Simulation summary

Formula & Theory & Density-of-states mass of conduction electrons [m_0] & Effective conduction band density of states (300 K) [cm⁻³] & Energy of the next same-spin conduction band above the lowest conduction band [eV] & Effective mass of holes [m_0] & Valence band DOS mass [m_0] & Effective DOS N$_{v}$ (T = 300 K) [cm⁻³] \\
\hline
double perovskite Ba$_{2}$TbOsO$_{6}$ & r2SCAN & 1.5 & 4.5e+19 & 0.63 & 2.1 & 3.2 & 1.5e+20 \\